First-principles data

H–Si–O–Si–OCH3 dimers; Quantum ESPRESSO (PBE, equivalent core); O 1s core-level shift 0.23 eV; Si 2p XPS shift of the left-hand atom 1.24 eV
CuSe in R-3m; r²SCAN; magnetization M 0.00 μB/atom
InHf<sub>3</sub>N<sub>2</sub> in P6<sub>3</sub>/mmc, no spin; r²SCAN; formation energy per atom -1.37 eV atom⁻¹
Sc<sub>2</sub>Cu<sub>5</sub>As<sub>5</sub> in I4/mmm; the learned potential PET-MAD, at its own relaxed structure and not DFT's; MLIP-relaxed volume 15.52 Å^3/atom; E<sub>f</sub> (MLIP energies, MLIP-relaxed geometries) -0.500 eV atom⁻¹; ML-potential decomposition energy (negative if stable, all structures relaxed with the same potential) 33 meV per atom
LiRhSe<sub>2</sub> in R-3m; r²SCAN; formation energy per atom -0.81 eV atom⁻¹
Na5Sc3O6F2 in R-3m; r²SCAN; cell volume per atom 11.7 Å^3/atom
Sr<sub>3</sub>Fe<sub>2</sub>O<sub>5</sub> in Immm; r2SCAN+U; cell volume per atom 14.6 Å^3/atom
TiRh in P4/mmm, (101) surface; r2SCAN+rVV10; surface formation energy 2.03 J/m2
C15 LaRu2 in Fd-3m, (111) surface; r²SCAN; work function Φ 2.38 eV
GaAs, doped with 10^19.35 cm⁻³ Zn, grown at 900 °C with anion share 0.55; VASP (PBEsol with hybrid band edges); base-10 logarithm of the hole concentration per cm³ 19.35; log₁₀(compensating charge density/cm⁻³) 16.38; dopant supersaturation -0.379 eV
Nb<sub>6</sub>Mo<sub>3</sub>O<sub>18</sub>(SeO<sub>3</sub>)<sub>4</sub>(SeO<sub>4</sub>)<sub>2</sub> in C2, (001) surface plane; DD-RSH-CAM, with the vacuum from r2SCAN+rVV10; IP (DD-RSH-CAM) 11.07 eV; electron affinity (EA) from the DD-RSH-CAM hybrid functional 5.57 eV
Li<sub>3</sub>Ca<sub>3</sub>Cu<sub>2</sub>P<sub>2</sub> in R3m; GGA-PBE; magnetization M 0.00 μB/atom
BiCoO<sub>3</sub> in P2<sub>1</sub>/m; r2SCAN+U; formation energy per atom -1.29 eV atom⁻¹
K<sub>2</sub>Na<sub>3</sub>La<sub>3</sub>O<sub>7</sub> in R3m; r²SCAN; formation energy per atom -2.52 eV atom⁻¹
Ba<sub>3</sub>Ca<sub>2</sub>Si<sub>2</sub>N<sub>6</sub> in C2/c; r²SCAN; magnetization M 0.00 μB/atom
GeO<sub>2</sub> (dopant: Ga, doping density: 10^19.3/cm³, growth: 900 °C at anion share 1); our DFT code (r2SCAN); acceptor transition level relative to the VBM 0.112 eV
RbBr<sub>2</sub>F in P6<sub>3</sub>/mmc; r²SCAN; formation energy per atom -1.44 eV atom⁻¹
LiErO<sub>2</sub> in P2<sub>1</sub>/c; r²SCAN; self-trapped hole level depth 1.58 eV; E<sub>ST</sub>(h⁺) 0.46 eV
RuIr in Pmma, (100) surface; r²SCAN; surface formation energy 2.68 J/m2
ZrPSe in I4/mmm, (001) surface plane; r2SCAN+rVV10; surface formation energy 0.39 J/m2
Ge:Al ([Al] = 10^16.1 cm⁻³) grown at 580 °C; our DFT code (r2SCAN) (remark: an upper limit); log₁₀(compensating charge density/cm⁻³) 12
Y<sub>4</sub>Sn<sub>2</sub>C in I4/mmm, (001) surface plane; PET-MAD, on structures that it relaxed and DFT didn't (remark: on (001), nearest to Sn and Y); dissociative adsorption energy of N<sub>2</sub> with fragments on neighboring sites, relaxed and evaluated with a machine-learned potential -2.10 eV
Heusler LuNi2Sn in Fm-3m; r²SCAN; magnetization M 0.00 μB/atom
rock-salt CsCl in Fm-3m; DD-RSH-CAM with spin-orbit coupling; calculated smallest vertical gap relative to the band gap E<sub>g</sub>, both from DD-RSH-CAM 0.08 eV
tetragonal CsPb2Br5 in I4/mcm; HSE; calculated smallest valence-to-conduction band separation at the same k-point 4.11 eV
gallium-doped germanium with a dopant concentration of 10^20.47 cm⁻³, grown at 900 °C under a hydrogen partial pressure of 10^0 bar and subsequently annealed at 725 °C; VASP (PBEsol with hybrid band edges) (remark: in holes, at the solubility limit); log₁₀(doping limit/cm⁻³) 20.67
Ca6AlSbO2 in P4/mmm; r²SCAN; formation energy per atom -1.69 eV atom⁻¹
Ba<sub>2</sub>ZnAs<sub>2</sub> in Ibam; r2SCAN+rVV10; formation energy per atom -1.17 eV atom⁻¹
CuScTe<sub>2</sub> in I-42d; r²SCAN; magnetization M 0.00 μB/atom
BeCN<sub>2</sub> in Pbcm, (001) surface plane; r2SCAN+rVV10; surface formation energy 0.21 J/m2
Ag<sub>2</sub>ZnI<sub>4</sub> in I-4; r²SCAN; cell volume per atom 35.9 Å^3/atom
BiTh<sub>2</sub>N<sub>2</sub> in I4/mmm, (101) surface plane; GGA-PBE; work function Φ 3.80 eV